Co2Pd2Zn3 [I4/mmm, #139]; DFT-r2SCAN; ΔHf -0.33 eV per atom